## damaraite (Pb3O2(OH)Cl)
r²SCAN+rVV10 results
mean electron effective mass: 0.54 electron masses